AgCsMgTe2 (Cmme)
functional: optPBE-vdW
formation energy: -0.8 eV per atom

Ga4SeTe3 (P3m1)
functional: rVV10
formation energy: -0.4 eV per atom

AgGaPdPt (I4/mmm)
functional: GGA-PBEsol
formation energy: -0.4 eV per atom

AuMnPt6 (Fm-3m)
functional: SCAN
remark: not the ground state
formation energy: -0.2 eV per atom

BaO3Pd (P6_322)
functional: r²SCAN
formation energy: -1.6 eV per atom

As2LaLi3 (P-3m1)
functional: GGA-PBEsol
formation energy: -1.0 eV per atom

AgLa2Y (P4/mmm)
functional: optB88-vdW
formation energy: -0.1 eV per atom

LaNi2PN (Cmcm)
functional: optB86b-vdW
remark: doubtful: it includes the strain energy of another functional's geometry
formation energy: -1.0 eV per atom

HTa (Cccm)
functional: r²SCAN
formation energy: -0.2 eV per atom

Ga2Se3 (C2/m)
functional: r2SCAN+D3(BJ)
formation energy: -0.6 eV per atom
expt.: Ga2Se3 (phase not stated): formation enthalpy -0.8416 eV/atom

BBaN3Sr2 (P4/mmm)
functional: HSE
formation energy: -0.9 eV per atom

Hf3Se5SnTe3 (P3m1)
functional: rev-vdW-DF2
remark: doubtful: it includes the strain energy of another functional's geometry
formation energy: -0.9 eV per atom